Formula & Space group & System & Method & Remark & ⁷⁵As nuclear quadrupole coupling constant [MHz] & Integrated spin magnetization in the atom's Voronoi volume [electrons] \\
\hline
zinc-blende GaAs & F-43m & Pd on Ga's site, charge 0, spin 3/2, about Td symmetry, nucleus: As with 3 Ga at 2.45 Å and 1 Pd at 2.46 Å, 2.46 Å from the atom with the most spin, mean of 4 alike & PBEsol on HSE06 geometries & the ground state is unsure & 2.04 & 0.240 \\